First-principles data

With r2SCAN meta-GGA, we obtain for NbIrSn (F-43m) a magnetic moment per atom of 0.00 μ_B/atom. With r2SCAN meta-GGA, we obtain for HfZn (R-3m) a theoretical density of 11.47 g/cm³, a ΔE vs. competing phases of 14 meV per atom, a cohesive energy Ec of 4.15 eV/atom and a density of states at the Fermi level of 0.60 per eV per atom. Calculations on Hf2N2Po (P21/c, #14) with r2SCAN meta-GGA yield a theoretical density of 10.40 g/cm³ and a cohesive energy Ec of 6.38 eV/atom. With r2SCAN meta-GGA, we obtain for Hf2RePt (Fm-3m, #225) a magnetic moment per atom of 0.00 μ_B/atom. With r2SCAN meta-GGA, we obtain for beta-SO3 a computed minimum direct band gap of 6.28 eV. With r2SCAN meta-GGA, we obtain for Sr2Y2Cu5Al (R3m, #160) a modulus of elasticity in shear of 14 GPa and a Young's modulus E of 39 GPa. Calculations on TaGeSb (P4/nmm, #129) with r2SCAN meta-GGA yield a bulk modulus K of 137 GPa. Calculations on the (001) surface of KW5ReAsTe7 (P1, #1) with r2SCAN meta-GGA (remark: on the K side of (001), C next to Re, H to As and Re) yield an energy of dissociatively adsorbed CH4 with adjacent fragments, using the r²SCAN functional of 0.40 eV.